Formula, Symmetry, Functional, Volume per atom [Å³/atom]
RuRh2Pt intermetallic, "I-4m2, no. 119", DFT (r2SCAN), 14.0
silver rhodium chloride Ag2RhCl6, "R-3, no. 148", r2SCAN+D3(BJ), 22.3
AgAuSb2Te2, "Cm, no. 8", MS0, 26.5
lutetium indium fluoride Lu2InF7, "Cmmm, no. 65", SevenNet-0 (machine-learned potential), 16.6